According to PET-OMat-S (machine-learned potential), Cu2InGaSe4 (space group I-42m) has a mean atomic volume of 24 Å³ per atom.